Ta-Co-Al compound Ta$_{2}$CoAl$_{3}$ (space group R-3m) | LDA | energy of formation -0.4 eV per atom
Al$_{3}$NP$_{2}$ (space group Imm2), at a pressure of 15 GPa | PBEsol | lowest optical phonon at the zone centre (negative if imaginary) 108.5 cm⁻¹
AgInI$_{4}$ (silver indium iodide) (space group I-4) | r2SCAN+rVV10 (remark: doubtful: it includes the strain energy of another functional's geometry) | energy of formation -0.7 eV per atom
Ca2PdH4 (space group I4/mmm) | vdW-DF-cx | volume 12 Å³ per atom
Ta-V-Ga compound TaVGa (space group Imma), (100) biaxial strain, ε$_{∥}$ = +1%, ε$_{⊥}$ = 0 | HSE06 | computed band gap 0.0 eV
Y$_{3}$SbAsSe (space group C2) | r2SCAN | volume 26 Å³ per atom
LaMn$_{2}$O$_{6}$ (lanthanum manganese oxide) (space group P-31m) | PBEsol | bulk modulus 156 GPa
scheelite-type lead molybdenum oxide | PBEsol | computed smallest direct gap 2.706 eV
Zn4SSeTe2 (space group P3m1) | r2SCAN | volume 25 Å³ per atom
PbZn$_{4}$Te$_{5}$ (lead zinc telluride) (space group Imm2) | PBEsol (remark: without LO-TO splitting) | top optical phonon 187 cm⁻¹
W-Al compound WAl (space group P4/nmm) | BLYP | density of states within about 0.2 eV of the Fermi level 0.469 states/eV per atom | mean Fermi velocity 4.718 10⁵ m/s
TaMoInC (tantalum molybdenum indium carbide) (space group P-3m1) | r2SCAN | density of states within about 0.2 eV of the Fermi level 0.503 states/eV per atom
ordered MnAlSi$_{0.5}$Ge$_{0.5}$ (space group Imma) | LDA | density of states within about 0.4 eV of the Fermi level 0.624 states/eV per atom | spin polarisation near the Fermi level -38.21 % | largest spin moment on one atom 1.794 μB
ordered Ti$_{2}$Ta$_{0.5}$Nb$_{0.5}$Mo$_{3}$ (space group Cm) | r2SCAN | density 8.906 g/cm³ | mean distance to the nearest neighbour 2.713 Å | lattice constant a 8.756 Å | lattice constant b 6.407 Å | lattice constant c 7.257 Å | β of the conventional cell 107.5 °
Zr$_{2}$CSb (space group P6$_{3}$/mmc) | HSE06 | lowest optical phonon at the zone centre (negative if imaginary) 82.74 cm⁻¹
half-Heusler IrTiSb (space group F-43m), at a pressure of 2 GPa | PBEsol | lowest optical phonon at the zone centre (negative if imaginary) 198.3 cm⁻¹
CdCu$_{2}$GeS$_{2}$Se$_{2}$ (space group Fmm2), -3.6% isotropic strain within the (001) plane | PET-OMAD-S (machine-learned potential) | volume 20 Å³ per atom
NaSrAlF$_{6}$ (sodium strontium aluminum fluoride) (space group P312) | DD-r2SCANH | computed band gap 13.3 eV
L12 Ni3Fe (space group Pm-3m), -1% uniaxial strain along [110] | r2SCAN | density 8.918 g/cm³ | mean distance to the nearest neighbour 2.460 Å | shortest distance from Fe to its first shell of neighbours 2.460 Å | longest distance from Fe to its first shell of neighbours 2.485 Å | mean transverse strain 0.266 %
CaBi$_{2}$ZrO$_{6}$ (calcium bismuth zirconium oxide) (space group R3), at a pressure of 1.5 GPa | r2SCAN+D3(BJ) (remark: without LO-TO splitting) | top optical phonon 659 cm⁻¹
In$_{2}$Ni$_{4}$Au$_{2}$BC (space group I4/mmm) | r2SCAN+rVV10 | density of states within about 0.2 eV of the Fermi level 0.381 states/eV per atom
W-Ru-Zn compound WRu$_{2}$Zn (space group Fm-3m), at a pressure of 10 GPa | PBEsol | density of states within about 0.2 eV of the Fermi level 0.153 states/eV per atom | mean Fermi velocity 5.393 10⁵ m/s
Cs2SiCl4Br2 (space group I4/mmm) | PBEsol | bulk modulus 11 GPa
FeCoSi$_{4}$ (iron cobalt silicide) (space group I422) | PBEsol | energy of formation -0.4 eV per atom